First-principles data

B2 GaCo [Pm-3m], (111) biaxial strain, ε = +0.75%
functional: HSE06
calculated band gap: 0.00 eV

orthorhombic RuCrV6 [Cmmm], 20 GPa
functional: HSE06
calculated band gap: 0.00 eV